Simulation summary

At the PBE level, the (100) face of Ga6P3Sb2As (No. 5) (18.4 Å film) shows an E_vac − E_VBM of 4.82 eV. At the PBEsol level, the (010) surface of Pb2ZrTiO6 (Amm2) (8.0 Å film) shows an E_vac − E_VBM of 5.46 eV. According to PBE, the (010) face of ordered GaAs0.5Sb0.5 (No. 26) (21.9 Å film) has an E_vac − E_VBM of 4.44 eV. At the LDA level, an isolated sheet of MoSSe (No. 186) (4 layers) (remark: doubtful) shows an E_vac − E_VBM of 3.64 eV. According to PBEsol, the (110) face of diamond (C) (7.5 Å film, hydrogen-capped) has an E_vac − E_VBM of 3.19 eV. At the LDA level, the (100) face of ordered In0.75Ga0.25Te (No. 121) (12.4 Å film) shows an E_vac − E_VBM of 4.88 eV. According to PBE, the (100) face of SnZnO3 (No. 12) (6.3 Å film) has an E_vac − E_VBM of 6.22 eV. According to rev-vdW-DF2, a sheet of PbNiI4 (C2/m) (1 layer) has an E_vac − E_VBM of 5.87 eV.